{"compound": "Ga2O3 (amorphous)", "system": "O atom (bonded to 2 Ga; 2.64 Å from the defect) at an O vacancy with one H 2.6 Å away (charge -1; as H on metal; the missing O was bonded to 4 Ga; the metals nearest to the vacant site are Ga at 1.5 Å, Ga at 1.8 Å, Ga at 2.3 Å, Ga at 2.3 Å and Ga at 3.3 Å)", "method": "HSE06 on r2SCAN geometries", "remark": "such values missed their lab check; a learned potential made the glass; metals trap two of the electrons", "quadrupole coupling C_Q of ¹⁷O [MHz]": -6.51}
{"compound": "α-Al2O3", "space_group": "R-3c", "system": "Hf on Al's site next to Hf on Al's site, charge +1, spin 1/2, about D3 symmetry, nucleus: O with 4 Al at 1.81 to 1.98 Å, 4.49 Å from the atom with the most spin, mean of 6 alike", "method": "HSE", "isotropic ¹⁷O hyperfine coupling a [MHz]": -1.12, "axial ¹⁷O hyperfine coupling b (A∥ = a + 2b) [MHz]": -0.25, "quadrupole coupling eQVzz/h of ¹⁷O [MHz]": 2.56, "field-gradient asymmetry η": 0.34, "net spin on the atom (in its Voronoi cell) [electrons]": 0.001, "net p spin on the atom (in its PAW sphere) [electrons]": 0.001}